Simulation summary

Formula, Symmetry, System, Functional, Remark, Surface energy [J/m²], measured
orthorhombic O4Sr2Zr, Pbam, "(010) surface, 15.3 Å thick", hybrid DFT (HSE06), -, 1.16, -
tetragonal Pt2Rh, I41/amd, "(001) surface, 11.6 Å thick", DFT (r2SCAN), -, 2.45, -
hexagonal Al3Ca2Rh, P63/mmc, "(10-10) surface, 14.4 Å thick", hybrid DFT (HSE06), doubtful: it includes the strain energy of another functional's geometry, 0.92, -
KYO2, P63/mmc, "(11-20) surface, 6.9 Å film", PET-OMat-S+D3(BJ) (machine-learned potential), -, 1.22, -
rhombohedral Bi2HgSn, R-3m, "(11-20) surface, 6.6 Å thick", HSE12, doubtful: it includes the strain energy of another functional's geometry, 0.34, -
Rb2CuTaSe4, Fddd, "(010) surface, 10.4 Å film", r2SCAN+SOC, doubtful: it includes the strain energy of another functional's geometry, 0.25, -
tetragonal InP, P42/mnm, "(100) surface, 14.3 Å thick", DFT (r2SCAN), -, 0.47, "InP (F-43m): surface energy = 0.86 J/m² (single crystal, (110) face, indentation bend fracture)"
Pb5CdS6, C2/m, "(010) surface, 12.3 Å film", hybrid DFT (HSE06), -, 0.27, -
Pt2Ag5, C2/m, "(100) surface, 8.9 Å film", DFT (r2SCAN), -, 1.61, -
Ba2Sn3O8, C2/m, "(110) surface, 11.4 Å film", hybrid DFT (HSE06), -, 0.80, -
AlP3, R-3m, "(0001) surface, 9.1 Å film", PET-OMAD-S (machine-learned potential), -, 0.36, -
tetragonal AgAu4Nb, P4/mmm, "(110) surface, 8.1 Å thick", hybrid DFT (HSE06), doubtful: it includes the strain energy of another functional's geometry, 1.26, -
CaLaYAg, P4mm, "(110) surface, 5.1 Å film", DFT (PBEsol), -, 0.77, -
FeIrCo4, Pmmm, "(110) surface, 6.2 Å film", DFT (r2SCAN), not the ground state; doubtful: it includes the strain energy of another functional's geometry, 2.15, -
Cr, Pm-3n, "(001) surface, 8.4 Å film", hybrid DFT (HSE06), doubtful: it includes the strain energy of another functional's geometry, 4.10, Cr (Im-3m): mean surface energy = 2.3 J/m² (solid at melting point)
ZrPd2Au, I4/mmm, "(100) surface, 8.1 Å film", PET-MAD-S 1.6 (machine-learned potential), -, 1.82, -